With DFT (r2SCAN), we obtain for a Ga atom (neighbours O at 1.83, 1.84 and 1.91 Å; H at 1.58 Å; nearest metal Ga at 3.04 Å; 1.58 Å from the defect) at an O vacancy with one H 3.4 Å away (charge 0; as H on metal; the missing O was bonded to 3 Ga; the metals nearest to the vacant site are Ga at 2.2 Å, Ga at 2.4 Å, Ga at 2.6 Å, Ga at 3.1 Å and Ga at 3.3 Å) in amorphous Ga2O3 (remark: a learned potential made the glass; this form is never the stable one in HSE06) a s-like net spin within the atom's PAW radius of 0.001 electrons, a p contribution to the atom's net spin in its projector augmented-wave (PAW) sphere of 0.008 electrons and a d-orbital spin population in the atom's PAW sphere of 0.000 electrons.

Calculations on an In atom (neighbours O at 2.08, 2.10, 2.10, 2.17 and 2.38 Å; nearest metal Ga at 3.05 Å; 4.98 Å from the defect) at an O vacancy holding one H (charge 0; as H on metal; the missing O was bonded to 1 In and 2 Ga; nearest metals Ga at 1.8 Å, Ga at 2.2 Å, In at 2.2 Å, Ga at 2.9 Å and Ga at 3.3 Å) in a-InGaO (In:Ga = 1:5) with DFT (r2SCAN) (remark: a learned potential made the glass; it may ionize in a larger cell; this form is never the stable one in HSE06) yield a s-like net spin within the atom's PAW radius of 0.007 electrons, a p contribution to the atom's net spin in its projector augmented-wave (PAW) sphere of 0.002 electrons and a d-orbital spin population in the atom's PAW sphere of 0.001 electrons.

Calculations on an O atom (neighbours Zn at 1.90 Å (which has 4 O), In at 2.04 Å (4 O), In at 2.15 Å (5 O); 2.36 Å from the defect) at an O vacancy with one H 4.1 Å away (charge 0; as H on metal; the missing O was bonded to 2 In and 1 Zn; the metals nearest to the vacant site are In at 1.8 Å, In at 1.9 Å, Zn at 2.2 Å, Zn at 2.5 Å and In at 3.5 Å) in InGaZnO4 in a low-density amorphous state at 5.24 g/cm³ with DFT (r2SCAN) (remark: a learned potential made the glass; this form is never the stable one in HSE06) yield a s-like net spin within the atom's PAW radius of 0.005 electrons and a p contribution to the atom's net spin in its projector augmented-wave (PAW) sphere of 0.081 electrons.

With HSE06 on r2SCAN geometries, we obtain for a Ga atom (neighbours O at 1.86, 1.94, 1.98 and 2.03 Å; H at 1.86 Å; nearest metal Zn at 2.88 Å; 1.86 Å from the defect) with the most spin in its sphere at an O vacancy holding two H (charge +1; as H2; the missing O was bonded to 2 Ga and 2 Zn; nearest metals Ga at 2.2 Å, Ga at 2.3 Å, Zn at 2.3 Å, Zn at 2.4 Å and Zn at 3.4 Å) in a-GaZnO (Ga:Zn = 2:1) (remark: a learned potential made the glass; this form is never the stable one in HSE06) a s-like net spin within the atom's PAW radius of 0.065 electrons, a p contribution to the atom's net spin in its projector augmented-wave (PAW) sphere of 0.059 electrons and a d-orbital spin population in the atom's PAW sphere of 0.019 electrons.

Calculations on a Ga atom (neighbours O at 1.82, 1.87 and 1.89 Å; nearest metal Zn at 2.79 Å; 2.0 Å from the defect) with the most spin in its sphere at an O vacancy (charge +1; the missing O was bonded to 1 In and 2 Ga; nearest metals In at 1.4 Å, Ga at 2.0 Å, Ga at 2.4 Å, In at 3.3 Å and Zn at 3.5 Å) in amorphous indium gallium zinc oxide with an atomic ratio of In:Ga:Zn = 2:3:1 with HSE06 on r2SCAN geometries (remark: a learned potential made the glass; this form is never the stable one in HSE06) yield a s-like net spin within the atom's PAW radius of 0.073 electrons, a p contribution to the atom's net spin in its projector augmented-wave (PAW) sphere of 0.095 electrons and a d-orbital spin population in the atom's PAW sphere of 0.010 electrons.

With HSE06 on r2SCAN geometries, we obtain for a Ga atom (neighbours O at 1.86, 1.88, 1.89, 1.94 and 2.14 Å; nearest metal Zn at 2.94 Å; 4.63 Å from the defect) at an O vacancy holding one H (charge 0; as H on metal; the missing O was bonded to 3 Ga; nearest metals Ga at 1.7 Å, Ga at 1.9 Å, Ga at 2.3 Å, Zn at 3.4 Å and Zn at 3.7 Å) in a-GaZnO (Ga:Zn = 1:2) (remark: a learned potential made the glass; it may ionize in a larger cell; this form is never the stable one in HSE06) a s-like net spin within the atom's PAW radius of 0.007 electrons, a p contribution to the atom's net spin in its projector augmented-wave (PAW) sphere of 0.006 electrons and a d-orbital spin population in the atom's PAW sphere of 0.001 electrons.

Calculations on an In atom (neighbours O at 2.05, 2.07, 2.16 and 2.18 Å; nearest metal Zn at 3.04 Å; 3.99 Å from the defect) at an O vacancy holding one H (charge 0; as H on metal; the missing O was bonded to 2 Ga and 2 Zn; nearest metals Ga at 1.8 Å, Ga at 2.1 Å, Zn at 2.5 Å, Zn at 2.9 Å and Zn at 2.9 Å) in amorphous In-Ga-Zn oxide (In:Ga:Zn = 1:3:6) with LAK on r2SCAN geometries (remark: a learned potential made the glass; this form is never the stable one in HSE06) yield a s-like net spin within the atom's PAW radius of 0.014 electrons, a p contribution to the atom's net spin in its projector augmented-wave (PAW) sphere of 0.020 electrons and a d-orbital spin population in the atom's PAW sphere of 0.012 electrons.

Calculations on an H atom (neighbours Zn at 1.59 Å (which has 3 O), In at 1.86 Å (4 O); nearest O at 2.27 and 2.51 Å) at an O vacancy with one H 2.9 Å away (charge 0; as H on metal; the missing O was bonded to 3 In and 1 Zn; the metals nearest to the vacant site are In at 2.1 Å, In at 2.2 Å, Zn at 2.3 Å, In at 2.3 Å and In at 3.6 Å) in amorphous In-Ga-Zn oxide (In:Ga:Zn = 4:1:1) with DFT (r2SCAN) (remark: a learned potential made the glass; it may ionize in a larger cell; this form is never the stable one in HSE06) yield a s-like net spin within the atom's PAW radius of 0.008 electrons.

With HSE06 on r2SCAN geometries, we obtain for an O atom (neighbours In at 2.10 Å (which has 5 O), In at 2.13 Å (6 O), In at 2.25 Å (6 O), In at 2.42 Å (5 O); 3.06 Å from the defect) at an O vacancy with one H 3.6 Å away (charge 0; as H on metal; the missing O was bonded to 4 In; the metals nearest to the vacant site are In at 2.0 Å, In at 2.2 Å, In at 2.4 Å, In at 2.5 Å and In at 3.5 Å) in a-InZnO (In:Zn = 5:1) (remark: a learned potential made the glass; it may ionize in a larger cell; this form is never the stable one in HSE06) a s-like net spin within the atom's PAW radius of 0.006 electrons and a p contribution to the atom's net spin in its projector augmented-wave (PAW) sphere of 0.036 electrons.